Q: What does MACE-MPA-0 (machine-learned potential) give for Al5P2As3 (I-4m2) (ε_[100] = -2%, uniaxial)?
A: The energy relative to the unstrained cell is 3.005 meV/atom and the uniaxial stress, positive in tension is -2.154 GPa.

Q: What does optB86b-vdW give for Ti3Co3SnSi2 (P-62m)?
A: The calculated band gap is 0.00 eV.

Task: estimate the LAK result for Mg2CdZnO4 (P4/mmm) (remark: doubtful).
Answer: hole mass (harmonic mean over directions) 0.658 m_e

Q: What does DFT-PBE give for manganese ditelluride (Pa-3) (biaxial ε∥ = -1.5%, (110) plane)?
A: The net moment is 1.02 μB/atom.

Q: What does DFT-PBEsol give for NbMnN (I41md) (-1% biaxial strain in the (001) plane)?
A: The strain normal to the (001) plane is 1.243 %.

Task: estimate the DFT (r2SCAN) result for K2BiSbO6 (Fm-3m) (9 GPa) (remark: doubtful).
Answer: density of states within about 0.2 eV of the Fermi level 0.166 states/eV per atom

Q: What does DFT-PBE give for Fe2P-type Pd2Ge (biaxial ε∥ = +1.5%, (0001) plane)?
A: The calculated band gap is 0.00 eV.

Task: estimate the DFT-PBEsol result for BST 50/50 (Imm2) (biaxial ε∥ = +1.5%, (001) plane).
Answer: longest distance from Ba to its first shell of neighbours 2.841 Å and strain normal to the (001) plane -0.778 %